Computed values

According to r²SCAN, Al on La's site next to Zr on La's site in hexagonal La2O3 (space group P-3m1) (charge +1, C1 but nearly Cs symmetry, local vibrational mode: the highest of 4 found about its light atoms) (remark: its lab check passed, but had no case like this) has a harmonic wavenumber ν̃ of 711 cm^-1 and an ω_harm (¹⁶O→¹⁸O, one O at 1.80 Å from defect Al) of 706 cm^-1.
At the PBE0-D3(BJ)/SMD//B3LYP-D4 level, the aqueous cleavage of the In-O bond of In(OH)F(H2O)-OIn(OH)2(H2O) (a cluster model of In2O3) by HF (3 further explicit waters, etchant at 1 mol/L, a path on which the metal first binds the new group) (remark: this method missed its lab check; includes the metal's uptake of water; the metal may hold too few waters; forms with a further bridge, which can be much lower, were left out) shows a Gibbs free energy of association of the separated reactants into the reactant complex at 25 °C of -66.0 kJ/mol and a G(TS1) − G(separated reactants) for In–F formation at 25 °C of -23.5 kJ/mol.
At the r2SCAN+rVV10 level, one triplet O2 molecule in Al2O3 glass (at one cell's lowest site, centred 1.65 Å from the nearest atom of the undisturbed glass, closest contact O to Al 2.55 Å, at rest) (remark: a learned potential made the glass; bonds of the glass change; the search can miss sites where the gas takes an electron or reacts) shows a net Bader charge on the molecule of -0.13 e, a fraction of the free-molecule spin retained on the molecule of 0.95, a bond distance within the molecule of 1.229 Å, a Δr_max of the host atoms of 1.46 Å, a strain energy E_strain of the host glass of 0.32 eV and a deformation energy E_def remaining after guest removal of 0.27 eV.
At the r²SCAN level, Si-site Al at the commensurate WSi2(110)/TaN(0001) heterointerface, with tetragonal WSi2 and Ta-terminated TaN of WC type (one solute atom per 0.71 nm², matched at 4:9 surface cells, rotated by 0.2°, TaN strained by 3.1% and 2.3%) (remark: not checked against measurements; an idealized interface, with no sites tried inside the TaN; the host has moments that may be an artifact; the conductor would break within itself first) shows an E_seg^surf for solute left on TaN after separation (reference: substitutional site in bulk WSi2, negative if bound) of 0.76 eV.